- hexagonal La2O3 (P-3m1), Al on La's site next to Y on La's site, charge -1, spin 1/2, about Cs symmetry, nucleus: La with 7 O at 2.34 to 2.74 Å, 3.98 Å from the atom with the most spin, mean of 2 alike: DD-PBE0 on HSE06 geometries (remark: the isotropic part lacks core polarization) isotropic ¹³⁹La hyperfine coupling a 21.6 MHz, axial ¹³⁹La hyperfine coupling b (A∥ = a + 2b) -0.39 MHz